First-principles data

Mn2Cs3GeCl9 (#38)
functional: r2SCAN+rVV10
crystal density: 3.66 g/cm3
energy relative to the most stable decomposition products: 14 meV/atom
cohesive energy of the solid: 3.55 eV atom⁻¹

Sn4BaP5 (#166)
functional: r2SCAN meta-GGA
crystal density: 5.47 g/cm3
energy relative to the most stable decomposition products: 131 meV/atom
cohesive energy of the solid: 3.43 eV atom⁻¹
D(E_F): 0.24 per eV per atom

TlGa2VSe6 (P1)
functional: r2SCAN+rVV10
crystal density: 5.46 g/cm3
energy relative to the most stable decomposition products: 83 meV/atom
cohesive energy of the solid: 3.57 eV atom⁻¹

AlInTe3 (#169)
functional: r2SCAN meta-GGA
crystal density: 5.02 g/cm3
energy relative to the most stable decomposition products: 16 meV/atom
cohesive energy of the solid: 3.05 eV atom⁻¹

Be5Re (#216)
functional: r2SCAN meta-GGA
crystal density: 7.11 g/cm3
cohesive energy of the solid: 4.45 eV atom⁻¹
D(E_F): 0.345 per eV per atom

LiNa2SbSe3 (#198)
functional: r2SCAN meta-GGA
crystal density: 3.90 g/cm3
energy relative to the most stable decomposition products: 37 meV/atom
cohesive energy of the solid: 2.96 eV atom⁻¹

BaSr3H4I4 (Pmm2)
functional: r2SCAN+rVV10
crystal density: 4.80 g/cm3
energy relative to the most stable decomposition products: 8 meV/atom
cohesive energy of the solid: 3.33 eV atom⁻¹

PbSrO3 (#161)
functional: r2SCAN+rVV10
crystal density: 7.73 g/cm3
cohesive energy of the solid: 4.70 eV atom⁻¹
observed: PbSrO3 (perovskite, Pnma): density = 7.828 g/cm³ (from unit-cell volume)

Bi2KRb4 (#166)
functional: r2SCAN+rVV10
crystal density: 4.00 g/cm3
energy relative to the most stable decomposition products: 1 meV/atom
cohesive energy of the solid: 1.82 eV atom⁻¹

AgHgTeBr (Pbam)
functional: r2SCAN+rVV10
crystal density: 7.05 g/cm3
energy relative to the most stable decomposition products: 25 meV/atom
cohesive energy of the solid: 2.29 eV atom⁻¹

InMgLa (#189)
functional: r2SCAN meta-GGA
crystal density: 5.36 g/cm3
energy relative to the most stable decomposition products: -48 meV/atom
cohesive energy of the solid: 3.22 eV atom⁻¹
D(E_F): 0.14 per eV per atom

Na4Zn3Ni9O16 (P-1)
functional: r2SCAN meta-GGA
crystal density: 5.90 g/cm3
energy relative to the most stable decomposition products: 33 meV/atom
cohesive energy of the solid: 4.34 eV atom⁻¹

Sr2Ni5Ge3 (R-3m)
functional: r2SCAN+rVV10
crystal density: 6.58 g/cm3
energy relative to the most stable decomposition products: 6 meV/atom
cohesive energy of the solid: 4.50 eV atom⁻¹
D(E_F): 0.51 per eV per atom

AlPO4 (#20)
functional: r2SCAN+rVV10
crystal density: 2.46 g/cm3
energy relative to the most stable decomposition products: 16 meV/atom
cohesive energy of the solid: 5.99 eV atom⁻¹
observed: density = 2.28 g/cm³ (orthorhombic (pseudotetragonal), calculated from X-ray cell)

GaSrC3 (#191)
functional: r2SCAN meta-GGA
crystal density: 4.22 g/cm3
energy relative to the most stable decomposition products: -52 meV/atom
cohesive energy of the solid: 5.78 eV atom⁻¹
D(E_F): 0.23 per eV per atom

Ac2CaTe7 (#65)
functional: r2SCAN+rVV10
crystal density: 6.73 g/cm3
energy relative to the most stable decomposition products: 41 meV/atom
cohesive energy of the solid: 4.10 eV atom⁻¹
D(E_F): 0.16 per eV per atom

ordered CaSn0.5Ge0.5Te2 (#36)
functional: r2SCAN meta-GGA
crystal density: 5.05 g/cm3
energy relative to the most stable decomposition products: 27 meV/atom
cohesive energy of the solid: 3.57 eV atom⁻¹

LiSnTeI (Pmm2)
functional: r2SCAN+rVV10
crystal density: 5.22 g/cm3
cohesive energy of the solid: 3.05 eV atom⁻¹

fluorite ThO2
functional: r2SCAN meta-GGA
crystal density: 9.98 g/cm3
energy relative to the most stable decomposition products: -367 meV/atom
cohesive energy of the solid: 8.07 eV atom⁻¹
observed: density = 9.86 g/cm³ (theoretical density), cohesive energy = 7.95 eV per atom (cubic, atomization enthalpy at 298 K, thermochemical cycle)

ScPdCu4 (F-43m)
functional: r2SCAN meta-GGA
crystal density: 8.37 g/cm3
energy relative to the most stable decomposition products: -28 meV/atom
cohesive energy of the solid: 4.30 eV atom⁻¹
D(E_F): 0.70 per eV per atom

CsCl-type RhMg (#221)
functional: r2SCAN meta-GGA
crystal density: 7.17 g/cm3
energy relative to the most stable decomposition products: -80 meV/atom
cohesive energy of the solid: 4.04 eV atom⁻¹
D(E_F): 0.45 per eV per atom

Bi2Pd2Sb (#160)
functional: r2SCAN meta-GGA
crystal density: 10.06 g/cm3
energy relative to the most stable decomposition products: 102 meV/atom
cohesive energy of the solid: 3.25 eV atom⁻¹
D(E_F): 0.40 per eV per atom

CdO2H2 (#36)
functional: r2SCAN+D4
crystal density: 5.07 g/cm3
energy relative to the most stable decomposition products: 26 meV/atom
observed: CdO2H2 (hexagonal, P-3m1): density = 4.79 g/cm³

LiSrAuSnP (P4/nmm)
functional: r2SCAN meta-GGA
crystal density: 6.69 g/cm3
energy relative to the most stable decomposition products: 14 meV/atom
D(E_F): 0.19 per eV per atom

AlRe2Ti (#225)
functional: BEEF-vdW
crystal density: 12.54 g/cm3
D(E_F): 1.23 per eV per atom

AgPdMg2 (#225)
functional: DFT (PBEsol)
crystal density: 6.59 g/cm3
D(E_F): 0.33 per eV per atom

Li2PtGa2 (R-3m)
functional: r2SCAN+rVV10
crystal density: 8.32 g/cm3
energy relative to the most stable decomposition products: -30 meV/atom
cohesive energy of the solid: 3.74 eV atom⁻¹
D(E_F): 0.24 per eV per atom

Bi3O2S2Cl (#107)
functional: r2SCAN+D4
crystal density: 7.52 g/cm3
energy relative to the most stable decomposition products: -3 meV/atom

lambda-Ta2O5 (#55)
functional: r2SCAN+rVV10
crystal density: 8.58 g/cm3
energy relative to the most stable decomposition products: 27 meV/atom
cohesive energy of the solid: 7.52 eV atom⁻¹
observed: Ta2O5 (rhombic): density = 8.2 g/cm³, cohesive energy = 7.1745 eV per atom (0 K)

YbCl2 (#58)
functional: r2SCAN+rVV10
crystal density: 5.00 g/cm3
energy relative to the most stable decomposition products: 23 meV/atom
cohesive energy of the solid: 4.29 eV atom⁻¹
observed: YbCl2 (Pbca): density = 5.27 g/cm³

ordered K0.5Na0.5H (#194)
functional: r2SCAN+rVV10
crystal density: 1.52 g/cm3
cohesive energy of the solid: 1.95 eV atom⁻¹

K4RbBH4 (#59)
functional: DFT (PBEsol)
crystal density: 1.16 g/cm3
D(E_F): 0.33 per eV per atom